DFT results

α-cristobalite SiO2 cut along the (101) plane and hydroxylated to 4.9 Q³ Si–OH groups per nm², etch step (*O)3SiF + CHF3(g) → (*O)2SiF2 + *OCHF2 (CHF3 breaking the Si-O back bond), in-plane cell area of 1.63 nm² / HSE06-D3(BJ)//r2SCAN+rVV10 with a CCSD(T) cluster correction (remark: not checked against measurements) / adsorption energy before reaction (negative if bound): -0.30 eV / reaction energy (from the separated reactants to the product): 0.43 eV
hydrogen-covered silicon (001)-2×1 surface with its in-plane lattice parameter changed by +3.0%, reaction BH3(g) + H* → BH2* + H2(g) (exchange with a surface group; the two bonds swap partners) at a surface Si atom, surface supercell of 2.51 nm² / HSE06-D3(BJ)//r2SCAN+rVV10 (remark: not checked against measurements) / adsorption energy before reaction (negative if bound): -0.93 eV / reaction energy (from the separated reactants to the separated products): -0.13 eV / reaction energy (from the separated reactants to the adsorbed products, before desorption): -0.19 eV / desorption energy of the gaseous product: 0.07 eV